1. ordered Rb0.5Li0.5O [#12]: r²SCAN band gap temperature coefficient near 300 K at fixed lattice (r2SCAN phonons) -1.377 meV/K